First-principles data

Crystal & System & Functional & Remark & Harmonic wavenumber [cm-1] \\
\hline
(2×1)-reconstructed Si(100) surface with each dimer atom capped by a single H & band of the N-C stretch of CH2 bonded to C and N (mixed with the N-C stretch of CH3 bonded to N; skeletal bend at Si bonded to N and three Si; one mode per cell) at the reacting site after the step Si-H* + Hf(NEtMe)4 → Si-NEtMe* + HfH(NEtMe)3, A$_{cell}$ = 1.2 nm² & rev-vdW-DF2 & the product may have lower forms & 1153 \\